Compound; Space group; System; Functional; Remark; Result
magnesium- and titanium-codoped wurtzite AlN, with 16.7% and 16.7% of cation sites occupied, respectively; -; 0 GPa, one Al32Mg8Ti8N48 quasirandom supercell, spatially uniform +P to −P switching through P6_3/mmc; HSE06 on r2SCAN+rVV10 geometries; -; calculated E_g (at the transition state) 1.91 eV
In3AlAs4; P-43m, cubic; Ni substitutional on In, alloy with ordered site occupancies; HSE06 hybrid DFT; "spin-orbit coupling matters here, and is left out; less sure for a partly filled d or f shell; this method missed its lab check"; "acceptor ionization energy (0/−1) 0.07 eV; E_c − ε(0/−1) 0.97 eV"
pair of neutral F and Ne atoms in vacuum; -; most stable electronic state found; scalar-relativistic r2SCAN; -; "energy difference ΔE between the second-lowest and lowest electronic configurations found at a separation of 2 Å 0.39 eV; energy difference ΔE between the second-lowest and lowest electronic configurations found at a separation of 2.2 Å 0.18 eV; energy difference ΔE between the second-lowest and lowest electronic configurations found at a separation of 2.4 Å 0.08 eV"
a shorted capacitor of tetragonal (P4mm) PbTiO3 (001) between Pt(001) electrodes; -; 21 cation planes thick, ending in PbO, fcc Pt strained to fit the film, abrupt single-domain model; LDA on r2SCAN+rVV10 geometries; "the same calculation in r2SCAN+rVV10 missed its lab check; includes any change in the interface's bonding"; n-type Schottky barrier for P away from the electrode relative to P toward it 0.33 eV
antipolar orthorhombic HfO2 (Pbca) with 6.25% of the cations replaced by Sc and 3.12% of the anions by F; -; unstressed, disorder represented by a single Hf30Sc2O62F2 quasirandom cell; HSE06 on r2SCAN+rVV10 geometries; not checked against measurements; calculated E_g (counting any defect levels) 6.03 eV
aqueous cleavage of the Si-Si bond of Si(OH)3-SiH2CH3 (a cluster model of carbon-doped silicon) by OH⁻; -; explicit solvation by 3 further H2O, 1 mol dm⁻³ etchant, by an associative mechanism; ωB97M-V/C-PCM//B3LYP-D4; "this method missed its lab check; the change with temperature is unreliable; B3LYP-D4 and ωB97M-V disagree, so the saddle may be misplaced"; log₁₀(k_TST/s⁻¹) per bond (80 °C, [etchant] = 1 M) 6.3
Mn replacing Ru at the coincidence heterointerface of RuAl(110) and the N-terminated (111) face of TiN; -; one solute per 1.64 nm² of interface, lattice-matched at 13:21 surface cells with a 11.3° twist, mismatch strain of 1.7% and -1.2% taken up by TiN; r2SCAN meta-GGA; "not checked against measurements; an idealized interface, with no sites tried inside the TiN"; energy of the solute at its most stable segregation site minus that on a substitutional site in bulk RuAl -0.77 eV
clean Mo(110); -; "reaction AcOH → C2H3O* + O* + H* (in which further bonds part too; AcOH = acetic acid), supercell area of 1.12 nm²"; RPBE//r2SCAN+rVV10; "not checked against measurements; other bonds change too"; reaction energy to the adsorbed products, relative to the separated reactants -2.66 eV
Σ3 (111)[1-10] symmetric tilt grain boundary in fcc Ir; -; 0 K tensile test normal to the GB at fixed cross section, bicrystal model with 12 sites, 2.7 Å smallest width and 13 Å GB spacing, plane waves up to 450 eV, elongation relative to the clean bicrystal, tension positive; r2SCAN meta-GGA; not fully relaxed; "axial stress at an applied strain of 12.75% 33.3 GPa; axial stress at an applied strain of 13.5% 24.8 GPa; axial stress at an applied strain of 15% 27.5 GPa"
InGaZnO4 (amorphous, low density, 5.53 g/cm³); -; "Ga atom (bonded to 4 O; 3.70 Å from the defect) at interstitial H (charge -1; as H on metal; nearest metals Zn at 1.6 Å, Zn at 1.7 Å, Zn at 2.5 Å, Zn at 2.9 Å and Zn at 3.1 Å)"; LAK on r2SCAN geometries; "such values missed their lab check; a learned potential made the glass; usually not the lowest form at this charge; includes a lasting rearrangement of the glass; the sign means little, as η is near 1"; quadrupole interaction constant C_Q of the ⁷¹Ga nucleus 7.4 MHz
one Br atom on defective freestanding ML 1H-WS2 (single S vacancy in the top plane); -; where it lands from below; RPBE-D3(0) on r2SCAN+rVV10 geometries; -; total m_spin 1 μ_B
one Cu atom coadsorbed with 0.25 monolayer of O on Ru(0001); -; -; r2SCAN+rVV10; "this method missed its lab check on metal adatoms; the slab's magnetism may be an artefact; the added element's arrangement is assumed"; adsorption energy referenced to the isolated gas-phase atom (negative if bound) -3.163 eV
isolated neutral Cd–Cd diatomic system; -; most stable electronic state found; scalar-relativistic r2SCAN; -; "highest occupied molecular orbital (HOMO) energy at r = 0.35 Å -5.00 eV; highest occupied molecular orbital (HOMO) energy at r = 0.4 Å -3.98 eV; highest occupied molecular orbital (HOMO) energy at r = 0.45 Å -3.76 eV; highest occupied molecular orbital (HOMO) energy at r = 0.5 Å -5.20 eV; highest occupied molecular orbital (HOMO) energy at r = 0.6 Å -4.34 eV; highest occupied molecular orbital (HOMO) energy at r = 0.7 Å -3.40 eV"
Cu; Fm-3m, cubic; interstitial F at the 1/2⟨110⟩ edge dislocation, b = 1/2⟨110⟩, line direction ⟨112⟩, slip plane (111), defect spacing of 8.7 Å along the line; GGA-PBEsol; -; "distance between F and its closest neighboring atom at the core 1.99 angstrom; Löwdin atomic charge of F at the dislocation core -0.64 e; separation between the most favourable binding site and the centre of the dislocation core 4.4 angstrom; percentage excess in Voronoi volume at its preferred site in the pristine core 2.6 %"
clean W(110); -; reaction Ru(dmbd)(CO)3 → Ru(dmbd)(CO)2* + CO* (Ru(dmbd)(CO)3 = tricarbonyl(2,3-dimethylbutadiene)ruthenium), cell footprint 1.13 nm², gas pressure set to 10 Pa; transition-state theory on optB88-vdW//r2SCAN+rVV10; "r2SCAN+rVV10 missed its lab check on sticking probabilities; the product can fall back, so it assumes a further step that takes 1 s"; "lg(r_net / s⁻¹) per site, competing pathways excluded, T = 150 °C -0.9; lg(r_net / s⁻¹) per site, competing pathways excluded, T = 250 °C -0.5; lg(r_net / s⁻¹) per site, competing pathways excluded, T = 350 °C -0.2; lg(r_net / s⁻¹) per site, competing pathways excluded, T = 450 °C 0.0"
amorphous InZnO_x (In/Zn = 1/2); -; "O atom (bonded to 3 In; to 3 In and 1 Zn without the defect; 3.07 Å from the defect) at an O vacancy (charge +2; the missing O was bonded to 1 In and 3 Zn; nearest metals Zn at 2.0 Å, Zn at 2.2 Å, In at 2.4 Å, Zn at 2.7 Å and Zn at 3.3 Å)"; HSE06 on r2SCAN geometries; "such values missed their lab check; a learned potential made the glass; includes a lasting rearrangement of the glass"; oxygen-17 quadrupolar coupling C_Q 2.35 MHz
single Sn atom on a freestanding 1L graphene sheet with no defects; -; -; r2SCAN+rVV10; this method missed its lab check; "binding energy at the most stable site, relative to the free atom (positive = bound) 0.46 eV; energy at the top of the pass-through barrier, relative to the atom far from the sheet 10.29 eV; E_f at the lowest-energy site (μ_Sn = bulk Sn) 2.93 eV; relative energy of the pass-through transition state (zero: Sn atom in its bulk) 13.68 eV"
amorphous SiO2 with 4.1 OH per nm²; -; "HfCl4 adsorbed on a full inhibitor layer of butylphosphonic acid (bound by BuPO3H2 + OH* → PC4H10O3* + H2O; 3.4 per nm²), 1.45 nm² cell"; r2SCAN+rVV10; "not checked against measurements; includes a rearrangement of the surface; one patch of a glass that a learned potential made; the slab has a lower form"; adsorption energy for molecular (undissociated) adsorption, negative if favourable -2.01 eV
[Ru(C2H7NO)(H2O)4]3+ (solvent: water); -; "octahedral, doublet, ligand bound by 1 alcohol OH and 1 amine N, protonated at coordinated alcohol O; ligand, in any protonation state: ethanolamine"; ωB97M-V/SMD//B3LYP-D4 with no outer waters; -; "q_IAO(Ru) 1.39 e; intrinsic atomic orbital charge on the ethanolamine ligand 0.64 e; mean q_IAO per H₂O ligand 0.24 e; partial charge on the most positive H atom from intrinsic atomic orbital analysis 0.458 e; net spin population (α − β) on Ru 0.94"
dissociation of adsorbed SiHCl into SiCl* and H* on Si-terminated Mo5Si3(110); -; -; r2SCAN+rVV10//rev-vdW-DF2; not checked against measurements; energy of reaction with all species adsorbed separately -0.28 eV
HfZrO4; P-1; Ti on Hf's site, an ordered alloy; r2SCAN meta-GGA; -; "nearest-neighbour Ti–O distance, charge state -1 2.02 angstrom; titanium displacement from the lattice site in the -1 charge state 0.06 angstrom; nearest-neighbour Ti–O distance, charge state -2 2.09 angstrom; titanium displacement from the lattice site in the -2 charge state 0.04 angstrom"
thermally activated (plasma-free) ALD of Mo3Si on Mo3Si(110) with Si termination, half-cycles in the order MoOCl4, SiH3N(CH3)2; -; doses: 10 Pa for 2 s then 100 Pa for 10 s, with 5 s purges; a mean-field microkinetic model on optB88-vdW//rev-vdW-DF2 (worse than guessing on published processes); "this model missed its lab check; some by-products' volatility is assumed; saturation is unsure, as dense layers rebuild the surface; no growth of Mo3Si, with solid C favoured; that may be false, as this functional puts deposition too far uphill; the amount may depend on the film's assumed reach; not yet steady"; "net Mo GPC at 100 °C 0.00 atoms/nm²; net Si GPC at 100 °C 0.00 atoms/nm²"
In,Nb-codoped polar orthorhombic ZrO2 (Pca2₁) with 6.25% In and 6.25% Nb on the cation sites; -; 0 GPa, one Zr28In2Nb2O64 quasirandom supercell, spatially uniform +P to −P switching, tetragonal pathway; r2SCAN+rVV10; -; "average volume per cation in the transition-state structure 33.98 Å^3; calculated E_g (at the transition state) 3.72 eV"
β-Si3N4(0001) terminated with 6.0 NH2 and 6.0 NH groups per nm²; -; reaction N-H* + MoCl5 → N-MoCl4* + HCl (first ligand exchange), surface supercell of 1.50 nm²; HSE06-D3(BJ)//r2SCAN+rVV10 with a ωB97M-V cluster correction; "r2SCAN+rVV10 missed its lab check on barriers; a lower path may exist"; "forward reaction barrier from the adsorbed state 0.22 eV; saddle-point energy relative to the separated reactants -1.23 eV; activation energy of the reverse reaction starting from an intermediate 0.47 eV"
oxygen vacancy in amorphous In–Ga–Zn–O (In:Ga:Zn = 2:1:1); -; structure 7, 171 atoms per cell, E_F = E_C, μ = ½E(O2); HSE06 hybrid DFT; "a learned potential made the glass; not checked against measurements"; "defect formation energy at the lowest-energy site, q = +2 1.63 eV; defect formation energy at the lowest-energy site, q = 0 2.18 eV"
the reaction Ti(N(CH3)2)2(NH2)(Cp)* → Ti(N(CH3)2)2Cp(NH)* + H* on N/Ti-terminated TiN(100); -; -; rev-vdW-DF2; this method missed its lab check; transition-state energy relative to the adsorbed reactant 1.13 eV
a-Al2O3 (7.2 OH/nm²); -; "surface Al atom (bonded to 5 O, and to N of the adsorbate; 1.9 Å below the adsorbate-free surface's top heavy atom) beside intact adsorbed imidazole, coverage 0.90 × 10¹⁴ cm⁻²"; PBEsol ΔSCF on r2SCAN+rVV10 geometries; "one small patch, and a learned potential made the glass; the surface is metastable, as it has a lower form; its calibration, in a metal, may not carry over"; E_B(Al 2p3/2) (adsorbate-free surface E_vac = 0, calibrated to one experimental line) 79.37 eV
dissociation of adsorbed CH3CHCH into CH3CCH* and H* on Si-terminated TaSi2(10-12); -; -; rev-vdW-DF2; -; "carbon-hydrogen distance in the activated complex (bond being broken) 1.43 angstrom; TS imaginary mode frequency with a frozen slab (absolute value) 616 cm^-1; q_Bader(ads) at the TS -1.72 e; zero-point vibrational energy correction to the forward reaction barrier -0.15 eV"
gas-phase dissociative ionization e⁻ + Fe(iPr-amd) → Fe + iPr-amd⁺ (rearranged) + 2 e⁻; -; iPr-amd: N,N'-diisopropylacetamidinato; ωB97M-V//ωB97X-D3(BJ); "not checked against measurements; a ground state's spin is unsure"; thermodynamic energy threshold E_thr at 0 K 8.14 eV
amorphous HfO2 film on amorphous InGaZnO4; -; model's 3 O atoms bonded to two In and two Zn in the amorphous InGaZnO4 in a stack; PBEsol on HSE06 geometries; "atoms' shifts narrowly missed their lab check; one small model of the interface"; "average initial-state O 1s core-level shift relative to the mean binding energy inside the amorphous InGaZnO4 -0.12 eV; lowest value of the initial-state O 1s core-level shift (CLS) with the mean line inside the a-InGaZnO4 layer taken as zero -0.26 eV; highest initial-state O 1s CLS from the average line in the interior of the amorphous InGaZnO4 -0.02 eV"
bare NiAl(110); -; "C atom (bonded to 3 H and N; one of 6 alike) of intact adsorbed HfCp(NMe2)3, coverage 1.08 per nm²"; r2SCAN ΔSCF on r2SCAN+rVV10 geometries; "not checked against measurements; the hole is probably overscreened in this small cell"; "ΔBE(C 1s) vs. C bonded to 3 H and N in HfCp(NMe2)3(g) (adsorbate-free surface work function added) -0.14 eV; final-state (screening) part of the C 1s shift (relative to C bonded to 3 H and N in gaseous HfCp(NMe2)3, after adding the adsorbate-free surface's work function) -1.86 eV"
TiBr4(ads) → TiBr3(ads) + Br(ads) on TiSi2(111) (C54 phase, Si termination, Cl precoverage 10.3 nm⁻²); -; A = 1.36 nm²; r2SCAN+rVV10//rev-vdW-DF2; "the same calculation in rev-vdW-DF2 missed its lab check on clean surfaces' barriers; the layer has a lower arrangement that the search missed; the saddle has no imaginary mode on a rigid slab; the surface itself rearranges; counts from the reactant's rearranged layer; the top may be too high, as its layer is in a higher form than the reactant's; may include a further rebuilding of the surface; it binds differently on the clean surface"; transition-state energy relative to that on the clean surface, both referenced to the gas phase 1.31 eV